Simulation summary

- interstitial H in amorphous In2O3 (in cells of 150 atoms), 150-atom model no. 6, E_F = E_CBM, chemical potential from ½H2: DFT-HSE06 (remark: a learned potential made the glass; the activation energy is too high, to judge by measurements on In-Ga-Zn oxides) combined formation (lowest) and long-range migration energy, E_f + E_b, in the +1 charge state -0.30 eV
- shorted MIM structure with nitrogen-terminated TiN(111) plates and a (100)-oriented P42/nmc HfO2 dielectric, 8-cation-layer film on the polar-phase lattice, indexed pseudocubically, 4-fold axis in the plane parallel to the polar phase's long axis, rock-salt TiN coherently strained to the film, sharp interfaces, monodomain: r2SCAN+rVV10 (remark: the same calculation in HSE06 missed its lab check; an electrode reconstructed) two-interface average electron barrier Φ_e 1.88 eV, hole Schottky barrier φ_p (top and bottom interface average) 3.24 eV
- fragmentation of gaseous HfCl3(NCO) into HfCl3 and NCO⁻ upon electron capture: CCSD(T)//ωB97X-D3(BJ) (remark: not checked against measurements) 0 K thermochemical limit for the reaction 1.87 eV
- wurtzite AlN, manganese-for-aluminum substitution, charge +1, spin 3/2, about Cs symmetry, nucleus: Mn with 4 N at 1.87 to 1.90 Å, part of the defect and with the most spin: DD-PBE0 on HSE06 geometries (remark: not checked against measurements) nuclear quadrupole coupling constant of ⁵⁵Mn 74.2 MHz
- fluorine-on-oxygen substitutional defect in InGaZnO4 (amorphous, low density, 4.75 g/cm³), on a threefold-coordinated O site with Ga (1.86, 1.89 Å) and In (2.23 Å) neighbors in the pristine host: DFT-HSE06 (remark: a learned potential made the glass; not checked against measurements; one site in one model) Fermi level, counted upwards from the conduction band minimum, at which the ion takes two electrons and parts into a neutral O vacancy and a distant ion (charge +1) 0.42 eV
- 4H-SiC (P63mc, No. 186), complex formed by a beryllium-for-silicon substitution and a beryllium-for-silicon substitution, 4H polytype, charge -1, spin 1/2, on the hexagonal site of Si and the hexagonal site of Si, about C1 symmetry, nucleus: Si with 4 C at 1.84 to 1.93 Å, 1.87 Å from the atom with the most spin: DFT-HSE06 (remark: the isotropic part lacks core polarization) isotropic part of the ²⁹Si hyperfine tensor 25.8 MHz, ²⁹Si anisotropic HFCC A_aniso (A∥ = A_iso + 2A_aniso) -0.97 MHz
- fluorinated rutile SnO2(110), with 9.3 F per nm², reaction Sn* + F* + Hacnac(g) → Sn(acnac)* + HF(g) (acnac = 4-iminopent-2-en-2-olate) at a top Sn atom (originally bonded to 5 O and 1 F), 1.29 nm² cell: RPBE//r2SCAN+rVV10 (remark: not checked against measurements; a state may be metastable; sensitive to the slab's thickness) energy of reaction for ligand uptake 1.19 eV
- a-InGaZnO (In:Ga:Zn = 1:4:1), O atom (neighbours Ga at 1.85 Å (which has 4 O), Ga at 1.90 Å (5 O), In at 2.12 Å (6 O); 3.77 Å from the defect) at an O vacancy (charge +2; the missing O was bonded to 2 Ga and 1 Zn; nearest metals Zn at 2.0 Å, Ga at 2.4 Å, Ga at 3.0 Å, Zn at 3.5 Å and In at 3.6 Å), smeared by 1 eV, energy axis anchored to the peak position measured for ZnO: LAK with a full core hole on r2SCAN geometries (remark: not checked against measurements; a learned potential made the glass) O K-edge absorption cross section at the 1st of 2 peaks 1.08 Mb, cross section at the 2nd of 2 maxima in the O K-edge NEXAFS 0.91 Mb